Formula & System & Method & Remark & Result \\
\hline
the aqueous cleavage of the Sn-O bond of Sn(CH3)(OH)2-OSn(OH)2CH3 (a cluster model of a tin-oxo resist) by HF & 3 further explicit waters, etchant at 1 mol/L, a path on which the metal first binds the new group & r2SCAN-D4/SMD//B3LYP-D4 & this method missed its lab check; the metal has fewer neighbors than in many solids, so may react far more easily than its film; the metal may hold too few waters; ωB97M-V's barriers on metals are below measured ones; forms with a further bridge, which can be much lower, were left out & overall free-energy barrier ΔG‡ (25 °C, largest climb from the reactants or any earlier minimum) 46.5 kJ mol⁻¹; log10 of the Eyring rate constant per bond (s⁻¹) at 25 °C and 1 M etchant 4.7 \\
H$_3$O⁺ attack on SiH(SiH$_3$)(OH)-SiH$_3$ (a molecular model of silicon) in water with hydrolysis of the Si–Si bond & 3 additional explicit H₂O, etchant at 1 mol L⁻¹, alternative pathway (direct, no adduct) rather than the lowest found & ωB97M-V/C-PCM//B3LYP-D4 & this method missed its lab check; probably too high, as the hydronium must stay beside the bond & overall free-energy barrier ΔG‡ (25 °C, largest climb from the reactants or any earlier minimum) 178.0 kJ mol⁻¹ \\
cleavage of the Si–C bond in Si(CH$_2$SiH$_3$)$_2$F-CH$_2$SiH$_3$ (model cluster for SiC or SiCO) by aqueous HF$_2$⁻ & 1 M etchant, +3 explicit H2O, direct reaction, no adduct formed & LC-ωPBE-D3(BJ)/SMD//B3LYP-D4 & this method missed its lab check; B3LYP-D4 and ωB97M-V disagree, so the saddle may be misplaced & overall free-energy barrier ΔG‡ (25 °C, largest climb from the reactants or any earlier minimum) 164.6 kJ mol⁻¹; log10 of the Eyring rate constant per bond (s⁻¹) at 25 °C and 1 M etchant -16.0 \\
Si-Si scission by HF$_2$⁻(aq) (Si model cluster: Si(OH)$_3$-SiH$_3$) & 3 additional explicit water molecules, 1 M etchant, associative pathway, not the lowest path found & ωB97M-V/C-PCM//B3LYP-D4 & this method missed its lab check & overall free-energy barrier ΔG‡ (25 °C, largest climb from the reactants or any earlier minimum) 53.1 kJ mol⁻¹ \\
the aqueous cleavage of the Si-H bond of Si(GeH3)2F-H (a cluster model of SiGe) by F⁻ & 3 further explicit waters, etchant at 1 mol/L, associative path & ωB97M-V/SMD//B3LYP-D4 & this method missed its lab check & overall free-energy barrier ΔG‡ (25 °C, largest climb from the reactants or any earlier minimum) 97.6 kJ mol⁻¹; log10 of the Eyring rate constant per bond (s⁻¹) at 25 °C and 1 M etchant -4.3; log10 k$_{Eyring}$ (second order, per bond, k in L mol⁻¹ s⁻¹, dilute limit, 25 °C) -4.3 \\
aqueous cleavage of the Si-O bond of Si(CH(CH3)2)(OH)2-OSiH3 (a cluster model of a low-k film or a silane's monolayer) by HF with H3O⁺ & 3 additional explicit water molecules, 1 M preassociated etchant, associative pathway & ωB97M-V/C-PCM//B3LYP-D4 & this method missed its lab check & overall free-energy barrier ΔG‡ (25 °C, largest climb from the reactants or any earlier minimum) 68.3 kJ mol⁻¹; log10 of the reaction rate per bond in 1/s from the Eyring equation at 25 °C with the preassociated etchant complex at 1 M 0.8 \\
aqueous Si(OH)$_2$F-OSi(OH)$_3$ + OH⁻ reaction (Si–O cleavage, SiO$_2$ cluster model) & microsolvated by 3 extra waters, 1 mol/L etchant, associative route & r2SCAN-D4/SMD//B3LYP-D4 & this method missed its lab check & overall free-energy barrier ΔG‡ (25 °C, largest climb from the reactants or any earlier minimum) 41.8 kJ mol⁻¹; log10 of the Eyring rate constant per bond (s⁻¹) at 25 °C and 1 M etchant 5.5 \\
aqueous Ga(OH)$_2$(H$_2$O)-PH$_2$ + OH⁻ reaction (Ga–P cleavage, GaP cluster model) & 2 further explicit waters, etchant at 1 mol/L, an alternative to the lowest path found, hydrolysis & ωB97M-V/C-PCM//B3LYP-D4 & this method missed its lab check; the metal has fewer neighbors than in many solids, so may react far more easily than its film; the metal may hold too few waters; ωB97M-V's barriers on metals are below measured ones & overall free-energy barrier ΔG‡ (25 °C, largest climb from the reactants or any earlier minimum) 118.4 kJ mol⁻¹ \\
aqueous cleavage of the Si-Si bond of Si(BH3⁻)(SiH3)(OH)-SiH3 (a cluster model of silicon with boron) by HF & 3 additional explicit water molecules, 1 M etchant, associative pathway, not the lowest path found & DLPNO-CCSD(T)/CBS//B3LYP-D4 plus ωB97M-V/SMD solvation & this method missed its lab check & overall free-energy barrier ΔG‡ (25 °C, largest climb from the reactants or any earlier minimum) 118.6 kJ mol⁻¹ \\
the aqueous cleavage of the Si-O bond of SiF3-OSi(OH)F2 (a cluster model of SiO2) by water & 3 further explicit waters, in pure water, an alternative to the lowest path found, associative path & ωB97M-V/C-PCM//B3LYP-D4 & this method missed its lab check; rough, as a constrained structure stands in for a saddle & overall free-energy barrier ΔG‡ (25 °C, largest climb from the reactants or any earlier minimum) 31.6 kJ mol⁻¹ \\
H$_3$PO$_4$-induced rupture of the Zn–O bond of Zn(OH)(H$_2$O)$_2$–OIn(OH)$_2$(H$_2$O) in aqueous medium (cluster representing an oxide of In, Ga, Zn or Sn, like IGZO or ITO) & microsolvated by 3 extra waters, 1 mol/L etchant, metal binds the entering ligand first & LC-ωPBE-D3(BJ)/SMD//B3LYP-D4 & this method missed its lab check; the metal has fewer neighbors than in many solids, so may react far more easily than its film; the metal may hold too few waters; ωB97M-V's barriers on metals are below measured ones; forms with a further bridge, which can be much lower, were left out & overall free-energy barrier ΔG‡ (25 °C, largest climb from the reactants or any earlier minimum) 27.7 kJ mol⁻¹; log10 of the Eyring rate constant per bond (s⁻¹) at 25 °C and 1 M etchant 7.9 \\
the aqueous cleavage of the Ge-Ge bond of GeH(GeH3)2-GeH3 (a cluster model of germanium) by F⁻ & 3 further explicit waters, etchant at 1 mol/L, direct path with no adduct & ωB97M-V/C-PCM//B3LYP-D4 & this method missed its lab check; ωB97M-V's barriers for Ge and SiGe are far above those from measured etch rates & overall free-energy barrier ΔG‡ (25 °C, largest climb from the reactants or any earlier minimum) 154.7 kJ mol⁻¹; log10 of the Eyring rate constant per bond (s⁻¹) at 25 °C and 1 M etchant -14.3 \\
hydrolysis of the Si–O bond in the SiO$_2$ cluster model Si(OH)$_3$-OSi(OH)F$_2$ by H2O in aqueous solution & associative route in pure H₂O, 3 explicit waters in addition to the reactants & PBE0-D3(BJ)/SMD//B3LYP-D4 & this method missed its lab check & overall free-energy barrier ΔG‡ (25 °C, largest climb from the reactants or any earlier minimum) 72.2 kJ mol⁻¹; decadic logarithm of the Eyring–Polanyi rate per bond in s⁻¹ at 25 °C in neat water 0.1 \\
Si–N bond-breaking reaction of Si(NHSiH$_3$)$_2$(OH)-NHSiH$_3$ (a cluster representing silicon nitride) with HF and H$_3$PO$_4$ in water & associative route in 1 M pre-associated etchant with 3 extra explicit solvent waters, an alternative to the lowest-lying route located & ωB97M-V/C-PCM//B3LYP-D4 & this method missed its lab check; ωB97M-V's Si-N barriers are far below those from measured etch rates & overall free-energy barrier ΔG‡ (25 °C, largest climb from the reactants or any earlier minimum) 56.3 kJ mol⁻¹ \\
HF-induced splitting of GeH$_2$(SiH$_3$)-SiH$_3$ (SiGe model cluster) at its Ge–Si bond with H$_3$O⁺ as co-reactant under aqueous conditions & explicit solvation by 3 extra waters, 1 molar etchant in preassociated form, direct channel, not via an adduct & ωB97M-V/C-PCM//B3LYP-D4 & this method missed its lab check; ωB97M-V's barriers for Ge and SiGe are far above those from measured etch rates & overall free-energy barrier ΔG‡ (25 °C, largest climb from the reactants or any earlier minimum) 267.0 kJ mol⁻¹; log10 of the reaction rate per bond in 1/s from the Eyring equation at 25 °C with the preassociated etchant complex at 1 M -34.0 \\
the aqueous cleavage of the Si-Ge bond of Si(GeH3)2(OH)-GeH3 (a cluster model of SiGe) by HF2⁻ & 3 further explicit waters, etchant at 1 mol/L, associative path & r2SCAN-D4/SMD//B3LYP-D4 & this method missed its lab check; ωB97M-V's barriers for Ge and SiGe are far above those from measured etch rates & overall free-energy barrier ΔG‡ (25 °C, largest climb from the reactants or any earlier minimum) 54.0 kJ mol⁻¹; log10 of the Eyring rate constant per bond (s⁻¹) at 25 °C and 1 M etchant 3.3 \\
oxidative reaction of H$_2$O$_2$ with the Ge–H bond of Ge(SiH$_3$)$_2$F–H (a molecular model of SiGe) in aqueous medium & 3 further explicit waters, etchant at 1 mol/L, a second alternative to the lowest path found, multistep oxidation & ωB97M-V/SMD//B3LYP-D4 & this method missed its lab check; rough, as a constrained structure stands in for a saddle; a closed shell was kept, though an open one is lower; probably too high, as this functional overestimates saddles with a long O-O bond; ωB97M-V's barriers for Ge and SiGe are far above those from measured etch rates & overall free-energy barrier ΔG‡ (25 °C, largest climb from the reactants or any earlier minimum) 167.5 kJ mol⁻¹ \\
aqueous cleavage of the Si-Si bond of SiH2(OH)-SiH2BH3⁻ (a cluster model of boron-doped silicon) by HF2⁻ & microsolvated by 3 extra waters, 1 mol/L etchant, associative route & ωB97M-V/SMD//B3LYP-D4 & this method missed its lab check; continuum solvation is poor at so high a charge & overall free-energy barrier ΔG‡ (25 °C, largest climb from the reactants or any earlier minimum) 133.1 kJ mol⁻¹; log10 of the Eyring rate constant per bond (s⁻¹) at 25 °C and 1 M etchant -10.5; log10 k$_{Eyring}$ (second order, per bond, k in L mol⁻¹ s⁻¹, dilute limit, 25 °C) -10.5 \\
aqueous cleavage of the Si-O bond of Si(OSi(OH)3)(OH)2-OSi(OH)3 (a cluster model of SiO2) by F⁻ & microsolvated by 3 extra waters, 1 mol/L etchant, associative route & PBE0-D3(BJ)/SMD//B3LYP-D4 & this method missed its lab check & overall free-energy barrier ΔG‡ (25 °C, largest climb from the reactants or any earlier minimum) 63.2 kJ mol⁻¹; log10 of the Eyring rate constant per bond (s⁻¹) at 25 °C and 1 M etchant 1.7 \\
wet-etch step in which H$_3$PO$_4$ in water breaks the In-O bond of the In$_2$O$_3$ cluster model In(OH)F(H$_2$O)-OIn(OH)$_2$(H$_2$O) & microsolvated by 3 additional H2O, etchant at 1 M, associative route (new group binds the metal first), not the lowest identified & LC-ωPBE-D3(BJ)/SMD//B3LYP-D4 & this method missed its lab check; the metal has fewer neighbors than in many solids, so may react far more easily than its film; the metal may hold too few waters; ωB97M-V's barriers on metals are below measured ones; forms with a further bridge, which can be much lower, were left out & overall free-energy barrier ΔG‡ (25 °C, largest climb from the reactants or any earlier minimum) 51.4 kJ mol⁻¹ \\
wet-etch step in which HF in water breaks the Ge-Si bond of the SiGe cluster model GeH(GeH$_3$)(SiH$_3$)-SiH$_3$ & 1 M etchant, +3 explicit H2O, direct reaction, no adduct formed & ωB97M-V/SMD//B3LYP-D4 & this method missed its lab check; ωB97M-V's barriers for Ge and SiGe are far above those from measured etch rates & overall free-energy barrier ΔG‡ (25 °C, largest climb from the reactants or any earlier minimum) 178.9 kJ mol⁻¹; log10 of the Eyring rate constant per bond (s⁻¹) at 25 °C and 1 M etchant -18.6; log10 k$_{Eyring}$ (second order, per bond, k in L mol⁻¹ s⁻¹, dilute limit, 25 °C) -18.6 \\
attack of HF(aq) that breaks the Si–N bond of Si(NH$_2$)$_2$(OH)-NH$_2$ (a cluster representing silicon nitride) & microsolvated by 3 extra waters, 1 mol/L etchant, associative route & LC-ωPBE-D3(BJ)/SMD//B3LYP-D4 & this method missed its lab check; ωB97M-V's Si-N barriers are far below those from measured etch rates & overall free-energy barrier ΔG‡ (25 °C, largest climb from the reactants or any earlier minimum) 24.2 kJ mol⁻¹; log10 of the Eyring rate constant per bond (s⁻¹) at 25 °C and 1 M etchant 8.6 \\
aqueous cleavage of the Si-Si bond of Si(OH)-Si under the dimer of a nine-atom cage cut from Si(100) and capped with H (a cluster model of silicon) by F⁻ & microsolvated by 3 extra waters, 1 mol/L etchant, associative route & ωB97M-V/SMD//B3LYP-D4 & this method missed its lab check & overall free-energy barrier ΔG‡ (25 °C, largest climb from the reactants or any earlier minimum) 48.7 kJ mol⁻¹; log10 of the Eyring rate constant per bond (s⁻¹) at 25 °C and 1 M etchant 4.3; log10 k$_{Eyring}$ (second order, per bond, k in L mol⁻¹ s⁻¹, dilute limit, 25 °C) 4.3 \\
Si–H bond-breaking reaction between the F⁻ anion and Si(OH)F$_2$-H with water as solvent & 3 additional explicit water molecules, 1 M etchant, associative pathway, not the lowest path found & DLPNO-CCSD(T)/CBS//B3LYP-D4 plus ωB97M-V/SMD solvation & this method missed its lab check & overall free-energy barrier ΔG‡ (25 °C, largest climb from the reactants or any earlier minimum) 110.9 kJ mol⁻¹ \\
the aqueous cleavage of the Si-O bond of SiF3-OSiH3 (a cluster model of SiO2) by water (helped by NH4⁺) & 3 further explicit waters, etchant at 1 mol/L, associative path & r2SCAN-D4/SMD//B3LYP-D4 & this method missed its lab check & overall free-energy barrier ΔG‡ (25 °C, largest climb from the reactants or any earlier minimum) 36.6 kJ mol⁻¹; log10 of the Eyring rate constant per bond (s⁻¹) at 25 °C and 1 M etchant 6.4 \\
the aqueous cleavage of the Ti-O bond of Ti(OH)3-OTi(OH)3 (a cluster model of TiO2) by H2O2 (keeping its O-O bond) & 3 further explicit waters, etchant at 1 mol/L, a path on which the metal first binds the new group & PBE0-D3(BJ)/SMD//B3LYP-D4 & this method missed its lab check; the metal has fewer neighbors than in many solids, so may react far more easily than its film; the metal may hold too few waters; ωB97M-V's barriers on metals are below measured ones; forms with a further bridge, which can be much lower, were left out & overall free-energy barrier ΔG‡ (25 °C, largest climb from the reactants or any earlier minimum) 49.5 kJ mol⁻¹; log10 of the Eyring rate constant per bond (s⁻¹) at 25 °C and 1 M etchant 4.1 \\
the aqueous cleavage of the Si-O bond of Si(OH)3-OSi(OH)3 (a cluster model of SiO2) by OH⁻ & 6 further explicit waters, etchant at 1 mol/L, an alternative to the lowest path found, associative path & r2SCAN-D4/SMD//B3LYP-D4 & this method missed its lab check & overall free-energy barrier ΔG‡ (25 °C, largest climb from the reactants or any earlier minimum) 61.3 kJ mol⁻¹ \\
the aqueous cleavage of the Si-C bond of Si(OH)3-CH2SiH3 (a cluster model of SiC or SiCO) by two HF & 3 further explicit waters, etchant at 1 mol/L, its parts already together, an alternative to the lowest path found, dissociative path & LC-ωPBE-D3(BJ)/SMD//B3LYP-D4 & this method missed its lab check; rough, as a constrained structure stands in for a saddle & overall free-energy barrier ΔG‡ (25 °C, largest climb from the reactants or any earlier minimum) 165.3 kJ mol⁻¹ \\
aqueous cleavage of the Si-O bond of Si(OH)2(O⁻)-OSiH3 (a cluster model of SiO2 in an alkali) by OH⁻ & microsolvated by 3 extra waters, 1 mol/L etchant, associative route & PBE0-D3(BJ)/SMD//B3LYP-D4 & this method missed its lab check; continuum solvation is poor at so high a charge & overall free-energy barrier ΔG‡ (25 °C, largest climb from the reactants or any earlier minimum) 61.1 kJ mol⁻¹; log10 of the Eyring rate constant per bond (s⁻¹) at 25 °C and 1 M etchant 2.1 \\
Si-C bond-breaking step in wet etching of low-k SiCOH (modeled by the Si(OH)$_3$-CH$_3$ cluster) by HF in water & 3 further explicit waters, etchant at 1 mol/L, a second alternative to the lowest path found, dissociative path & LC-ωPBE-D3(BJ)/SMD//B3LYP-D4 & this method missed its lab check; rough, as a constrained structure stands in for a saddle & overall free-energy barrier ΔG‡ (25 °C, largest climb from the reactants or any earlier minimum) 183.2 kJ mol⁻¹ \\
H$_3$O⁺ attack on SiH(SiH$_3$)$_2$-SiH$_3$ (a molecular model of silicon) in water with hydrolysis of the Si–Si bond & 1 M etchant, +3 explicit H2O, direct reaction, no adduct formed & PBE0-D3(BJ)/SMD//B3LYP-D4 & this method missed its lab check; probably too high, as the hydronium must stay beside the bond & overall free-energy barrier ΔG‡ (25 °C, largest climb from the reactants or any earlier minimum) 187.5 kJ mol⁻¹; log10 of the Eyring rate constant per bond (s⁻¹) at 25 °C and 1 M etchant -20.1 \\
aqueous-phase F⁻ attack that cleaves the Si–N bond of the SiN_x model cluster Si(NH$_2$)$_2$(OH)-N(SiH$_3$)$_2$ & microsolvated by 3 extra waters, 1 mol/L etchant, associative route & ωB97M-V/SMD//B3LYP-D4 & this method missed its lab check; ωB97M-V's Si-N barriers are far below those from measured etch rates & overall free-energy barrier ΔG‡ (25 °C, largest climb from the reactants or any earlier minimum) 86.6 kJ mol⁻¹; log10 of the Eyring rate constant per bond (s⁻¹) at 25 °C and 1 M etchant -2.4; log10 k$_{Eyring}$ (second order, per bond, k in L mol⁻¹ s⁻¹, dilute limit, 25 °C) -2.4 \\